Crystal & Symmetry & Method & Remark & Energy of formation [eV/atom] \\
\hline
AlIn6N3As4 & No. 160 & DFT-r2SCAN & doubtful: it includes the strain energy of another functional's geometry & 0.12 \\